Crystal & Space group & Theory & Result \\
\hline
potassium fluoroselenite & P21/m & DFT-HSE06 & computed direct band gap 4.80 eV \\
Ba2Se3Zn & Pnma & DFT-HSE06 & computed direct band gap 2.62 eV \\
Al2O11Te4 & P1 & DFT-HSE06 & computed direct band gap 5.10 eV; computed SOC-corrected band gap 4.91 eV; density 3.89 g/cm³; formation energy with respect to competing phases 25 meV/atom \\
CuGaTeS & I212121 & DFT-r2SCAN & computed direct band gap 0.68 eV \\